r²SCAN predicts that Hg3(BO3)2 (space group R-3c) has a net magnetization of 0.00 Bohr magnetons per atom. r²SCAN gives Sc5Al3O12 (space group Ia-3d) a net magnetization of 0.00 Bohr magnetons per atom. r²SCAN predicts that CsNbWO6 (space group P212121) has a net magnetization of 0.00 Bohr magnetons per atom. r²SCAN predicts that cubic lutetium pyrogermanate has a net magnetization of 0.00 Bohr magnetons per atom.